{"compound": "α-quartz silicon(IV) oxide", "space_group": "P3_221", "system": "fluorine-fluorine pair (FO–FO), charge +1, spin 1/2, about C1 symmetry, nucleus: F with 2 Si at 1.68 to 1.86 Å, part of the defect, 4.56 Å from the atom with the most spin", "method": "PBEsol on HSE06 geometries", "remark": "this charge is never the stable one", "net spin on the atom (in its Voronoi cell) [electrons]": 0.001}
{"compound": "vapor-phase ligand metathesis of TaCl5 with SiH2Cl2 giving TaHCl4 and SiHCl3", "method": "transition-state theory with Eckart tunneling on PW6B95-D3(BJ)//ωB97X-D3(BJ)", "remark": "not checked against measurements", "log10 of the rate constant in cm³ molecule⁻¹ s⁻¹ (100 °C, high-pressure limit)": -23.8, "log10 of the rate constant in cm³ molecule⁻¹ s⁻¹ (200 °C, high-pressure limit)": -21.9, "log10 of the rate constant in cm³ molecule⁻¹ s⁻¹ (300 °C, high-pressure limit)": -20.7, "log10 of the rate constant in cm³ molecule⁻¹ s⁻¹ (400 °C, high-pressure limit)": -19.8}
{"compound": "the gas-phase dissociation CCl2I → CCl2 + I", "method": "ωB97M-V//ωB97X-D3(BJ)", "remark": "not checked against measurements", "bond dissociation energy at 0 K [eV]": 1.51}
{"compound": "a free-standing (111) film of 3 cation layers cut from polar orthorhombic (Pca21) Hf0.5Zr0.5O2", "system": "polar axis c, Hf and Zr in alternate planes, with 4 H2O taken up on each face per 45 Å² cell", "method": "LDA on r²SCAN+rVV10 geometries", "remark": "not checked against measurements", "energy of the crystal that it was cut from relative to the bulk monoclinic (P21/c) phase [meV per cation]": 43.3}
{"compound": "clean (0001) surface of cobalt", "system": "reaction Zr(NMe2)4 → Zr(NMe2)3* + NMe2* (Zr(NMe2)4 = tetrakis(dimethylamido)zirconium), 0.84 nm² supercell", "method": "r²SCAN+rVV10", "remark": "not checked against measurements", "reaction energy (from the separated reactants to the adsorbed products) [eV]": -2.63}
{"compound": "rutile titanium(IV) oxide", "system": "copper substituting for titanium (CuTi), charge -1, spin 1, about D2h symmetry, nucleus: Ti with 6 O at 1.92 to 2.04 Å, 3.52 Å from the atom with the most spin, mean of 4 alike", "method": "r²SCAN on HSE06 geometries", "remark": "hardly checked against measurements for such a metal; in a test radical the isotropic part was over 25% off the all-electron value", "isotropic ⁴⁷Ti hyperfine coupling a [MHz]": -0.67, "axial ⁴⁷Ti hyperfine coupling b (A∥ = a + 2b) [MHz]": -0.22}
{"compound": "amorphous form of In2O3", "system": "In atom (bonded to 7 O at 2.18 to 2.64 Å), quenched, defect-free, sample ID 2", "method": "r²SCAN with semicore states", "remark": "such values missed their lab check, which had only other elements; a learned potential made the glass", "quadrupole coupling C_Q of ¹¹⁵In [MHz]": 139}
{"compound": "C2H6 adsorbed on fluorinated β-Ga2O3(010), with 2.9 terminal F and 8.7 bridging F per nm²", "system": "coverage 0.73 per nm², intact", "method": "rev-vdW-DF2//r²SCAN+rVV10", "remark": "not checked against measurements; the surface is metastable, as it has a lower form", "adsorption energy (negative if bound) [eV]": -0.31}
{"compound": "single Cu adatom on one layer of pseudomorphic Pd on Mo(110)", "method": "PBEsol", "remark": "the same calculation in r2SCAN+rVV10 missed its lab check on metal adatoms; the added element's arrangement is assumed", "adsorption energy from the free atom (negative if bound) [eV]": -3.152}
{"compound": "gas-phase dissociative ionization e⁻ + TaF4(OtBu) → TaF3(OtBu) + F⁺ + 2 e⁻", "method": "ωB97M-V//ωB97X-D3(BJ)", "remark": "not checked against measurements", "thermochemical threshold energy at 0 K [eV]": 23.50}
{"compound": "hydroxylated wurtzite ZnO(0001) with 5.6 bridging OH/nm²", "system": "reaction O-H* + ZnMe2 → O-ZnMe* + CH4 (first ligand exchange), 1.08 nm² surface cell", "method": "r²SCAN+rVV10", "remark": "not checked against measurements; the polar slab has an unscreened field", "adsorption energy before reaction (negative if bound) [eV]": -1.14, "reaction energy (from the separated reactants to the separated products) [eV]": -1.32, "reaction energy (from the separated reactants to the adsorbed products, before desorption) [eV]": -1.58, "desorption energy of the gaseous product [eV]": 0.25}
{"compound": "gas-phase reaction [AlH2(NH2)]2 → 2 AlH2(NH2)", "method": "a collision-limit estimate on ωB97M(2)//PBE0-D3(BJ)", "remark": "not checked against measurements", "log10 of an upper bound on the high-pressure rate constant in s⁻¹ (200 °C)": -6.4, "log10 of an upper bound on the high-pressure rate constant in s⁻¹ (300 °C)": -1.9, "log10 of an upper bound on the high-pressure rate constant in s⁻¹ (400 °C)": 1.2}
{"compound": "CH3C(CH)CH3/W(110)", "method": "RPBE//rev-vdW-DF2", "remark": "the same calculation in rev-vdW-DF2 missed its lab check", "formation energy (against CH4(g) and H2(g)) [eV]": 3.33}
{"compound": "substitutional Y on the Hf site with a paired O vacancy at the 180° domain boundary on the (100) plane in polar Pca2₁ Hf0.5Zr0.5O2", "system": "tetragonal pattern maintained, in-register polar layers, cation planes alternating along the c axis, defect charge +1, sites (0, 0, 0) and (0.25, -0.25, 0.25) in nonpolar parent coordinates, O site with CN = 3, DW area per defect 51 Å²", "method": "r²SCAN+rVV10", "remark": "the defect changes its form as the wall passes", "shortest bond of Y (at its best place at the wall) [Å]": 2.20, "Bader charge of Y (at its best place at the wall) [e]": 2.24, "shortest bond of Y (in its preferred domain) [Å]": 2.10, "Bader charge of Y (in its preferred domain) [e]": 2.22}
{"compound": "aqueous reaction with reactants HCl and GeH2(SiH3)2 and products GeH2Cl(SiH3) and SiH4", "system": "1 M undissociated species in pure water, implicit solvent only", "method": "PBE0-D3(BJ)/SMD//B3LYP-D4", "remark": "checked against only a few measurements", "Gibbs energy of reaction at 25 °C [kJ/mol]": -46.0}
{"compound": "gas-phase electron-impact dissociative ionization e + SiHF2I → SiHF2⁺ + I + 2e", "method": "r²SCAN-D4//ωB97X-D3(BJ)", "remark": "not checked against measurements", "thermochemical threshold energy at 0 K [eV]": 11.82}
{"compound": "indium gallium zinc oxide", "space_group": "P2/m", "system": "magnesium-vacancy pair (MgZn–VO), ordered cation arrangement, O site bonded to 3 In and 1 Zn at 2.12 Å on average, net magnetization 0 μB (q = +2), 1 μB (q = +1)", "method": "r²SCAN", "remark": "one charge is never the lowest (negative U); the pair isn't bound at some charges; such values missed their lab check", "relaxation energy (charge +2, from the geometry of charge +1) [eV]": 0.96, "Huang Rhys factor (charge +2, from the geometry of charge +1)": 49, "effective phonon energy (charge +2, along the +2/+1 configuration coordinate) [meV]": 15, "effective phonon energy (charge +1, along the +2/+1 configuration coordinate) [meV]": 12, "emission width at 0 K (hole capture at charge +1) [eV]": 0.38}
{"compound": "InP (F-43m) with C on 6.25% of the In sites (1.2×10²¹ cm⁻³)", "system": "periodic array of neutral dopants, at the undoped r2SCAN+rVV10 lattice, a competing form, site symmetry -43m", "method": "r²SCAN", "remark": "not checked against measurements", "energy relative to the preferred form with site symmetry 3m [eV]": 0.17, "mean nearest-neighbor distance of C [Å]": 2.029, "displacement of C from the lattice site [Å]": 0.00}
{"compound": "Hf0.5Zr0.5O2:Ge (polar orthorhombic, Pca2_1) with Ge on 6.25% of cation sites and 1.56% of O sites vacant, the vacancies uncompensated", "system": "stress-free, Hf15Zr15Ge2O63 SQS supercell, one configuration", "method": "LDA", "remark": "not checked against measurements", "lattice constant a [Å]": 5.209, "lattice constant b [Å]": 4.982, "lattice constant c [Å]": 5.018}
{"compound": "elemental silicon", "system": "manganese at an interstitial site (Mn_{i})", "method": "r²SCAN with HSE06 band edges", "remark": "a lower state may be missing", "zero phonon line (hole capture at charge 0) [eV]": 0.76, "relaxation energy (hole capture at charge 0) [eV]": 0.08, "emission width at 300 K (hole capture at charge 0) [eV]": 0.15}
{"compound": "protolytic cleavage of a ligand from WCl5 by HN(CH3)2 yielding W(N(CH3)2)Cl4 and HCl in the gas phase", "method": "ωB97X-D3(BJ)", "W-Cl distance (reacting bond in the first reactant) [Å]": 2.30, "W-Cl Mayer bond order (reacting bond in the first reactant)": 1.10, "Hirshfeld charge on the W in the first reactant [e]": 0.51, "H-N distance (reacting bond in the second reactant) [Å]": 1.01, "H-N Mayer bond order (reacting bond in the second reactant)": 0.98}
{"compound": "NF3 at bare θ-TaN(0001) with Ta termination", "system": "1.12 intact molecules per nm²", "method": "r²SCAN+rVV10", "remark": "the surface is metastable, as it has a lower form; at best metastable, as a reacted form is lower in r2SCAN+rVV10", "net Bader charge on the adsorbate [e]": -0.22, "work function change on adsorption [eV]": -0.27}
{"compound": "CH2NH2 adsorbed on Al/Sc-terminated Al3Sc(111)", "method": "RPBE//rev-vdW-DF2", "remark": "the same calculation in rev-vdW-DF2 missed its lab check", "formation energy (against CH4(g), NH3(g) and H2(g)) [eV]": 1.21}
{"compound": "(001)-oriented SrRuO3/P4mm-BaTiO3/SrRuO3 heterostructure with SrO-terminated electrodes under short-circuit boundary conditions", "system": "17 cation planes thick, ending in TiO2, cubic perovskite SrRuO3 strained to fit the film, abrupt single-domain model, with Al in place of all the outermost cations at its top interface, polarized toward the top interface, reached by spontaneous reversal from the opposite polarity, planes counted from the interface that the polarization points away from", "method": "r²SCAN+rVV10", "remark": "not checked against measurements", "density of states at the Fermi level in cation plane 7 [per eV per cation]": 7.4e-07, "density of states at the Fermi level in cation plane 8 [per eV per cation]": 1.7e-08, "density of states at the Fermi level in cation plane 9 [per eV per cation]": 7.6e-07, "density of states at the Fermi level in cation plane 10 [per eV per cation]": 4.1e-08, "density of states at the Fermi level in cation plane 11 [per eV per cation]": 8.4e-06, "density of states at the Fermi level in cation plane 12 [per eV per cation]": 1.3e-06}
{"compound": "SF6 adsorbed on Ru(0001), with a quarter layer of O in hcp hollows (2×2)", "system": "coverage 0.99 per nm², intact", "method": "r²SCAN+rVV10", "remark": "at best metastable, as a reacted form is lower in r2SCAN+rVV10", "shortest bond from adsorbate F to surface Ru [Å]": 2.65, "largest change in S-F bond length on adsorption [Å]": 0.031}
{"compound": "a-In–Ga–Zn–O with cation ratio In:Ga:Zn = 5:1:6", "system": "O atom (of a hydroxyl; neighbours Zn at 2.04 Å (which has 5 O), Zn at 2.09 Å (4 O), In at 2.22 Å (6 O); H at 1.011 Å; 1.01 Å from the defect) at an O vacancy holding two H (charge +2; as one H on metal and a hydroxyl; the missing O was bonded to 2 In and 1 Ga; nearest metals Ga at 1.7 Å, In at 2.1 Å, Zn at 3.2 Å, In at 3.3 Å and Zn at 3.4 Å)", "method": "HSE06 on r²SCAN geometries", "remark": "such values missed their lab check; a learned potential made the glass", "quadrupole coupling C_Q of ¹⁷O [MHz]": -3.38, "field-gradient asymmetry η": 0.67}
{"compound": "Hf3Ni2Si3", "space_group": "Cmcm", "system": "r2SCAN structure, axes a < b < c", "method": "LAK", "ballistic conductance per area (across the (111) plane) [×10¹⁵ S/m²]": 0.350}
{"compound": "gamma-indium(II) selenide", "system": "zinc at an interstitial site (Zn_{i})", "method": "HSE06", "remark": "a lower state may be missing; a charge may not be stable; this method missed its lab check on levels", "zero phonon line (hole capture at charge +1) [eV]": 0.93, "relaxation energy (hole capture at charge +1) [eV]": 0.53, "emission peak if radiative (hole capture at charge +1) [eV]": 0.40, "emission width at 300 K (hole capture at charge +1) [eV]": 0.39}
{"compound": "the aqueous half-reaction [Cu(NO3)(H2O)5]⁺ + e⁻ ⇌ [Cu(NO3)(H2O)3] + 2 H2O", "system": "ligand, in any protonation state: nitrate", "method": "ωB97M-V/SMD//B3LYP-D4 with 12 explicit outer waters", "remark": "the method's mean absolute error on like measurements is 0.19 V", "standard reduction potential vs SHE [V]": 0.20}
{"compound": "atomic N adsorbed on fluorinated monoclinic ZrO2(-111), with 18.0 F per nm²", "system": "coverage 0.75 per nm²", "method": "r²SCAN+rVV10", "remark": "not checked against measurements; distant slab atoms move, so it may depend on the cell's size; the surface is metastable, as it has a lower form; a bond of the surface opens", "adsorption energy (negative if bound) [eV]": -0.72, "adsorption energy (against half a free N2 molecule) [eV]": 4.07}
{"compound": "electron-impact production of Br⁺ from gaseous CrBr with neutral Cr and 2 free electrons in the final state", "method": "PBE0-D3(BJ)//ωB97X-D3(BJ)", "remark": "not checked against measurements; includes a large, rough spin-orbit shift", "thermochemical threshold energy at 0 K [eV]": 14.96}
{"compound": "gallium mononitride", "system": "germanium-vacancy pair (GeGa–VGa), charge -1, spin 1/2, about Cs symmetry, nucleus: N with 3 Ga at 1.85 to 1.86 Å, 3.49 Å from the atom with the most spin, mean of 2 alike", "method": "HSE06", "principal ¹⁴N hyperfine value (smallest in size) [MHz]": 1.49, "principal ¹⁴N hyperfine value (middle in size) [MHz]": 1.51, "principal ¹⁴N hyperfine value (largest in size) [MHz]": 5.65, "core-polarization part of the isotropic ¹⁴N hyperfine coupling [MHz]": -1.30}